DFT results

[r2SCAN+rVV10] α-cristobalite SiO2(101) with 4.9 single silanols per nm², surface O atom (bonded to Si, and to Zn of the adsorbate; 0.4 Å below the adsorbate-free surface's top heavy atom) beside the adsorbed product of the step O-ZnCl* + H → O-Zn* + HCl (earlier: ZnCl2 binds at O-H and loses Cl as HCl), coverage 0.61 per nm² (remark: the product may have lower forms): d_O-Si = 1.59 Å, distance from surface O to the bonded Zn atom of the adsorbate = 1.85 Å